With r2SCAN, we obtain for an In atom (bonded to 5 O at 2.05 to 2.34 Å) in amorphous InGaZnO4 (cooled at 270 K/ps) (defect-free, quenched sample 5) (remark: such values missed their lab check, which had only other elements; a learned potential made the glass) a quadrupole coupling C_Q of ¹¹⁵In of 155 MHz and a field-gradient asymmetry η of 0.64.